With r²SCAN+U, we obtain for MgFe4P4O16 [P1, no. 1] an energy above the convex hull of 96 meV/atom and a volumetric mass density of 2.78 g/cm³.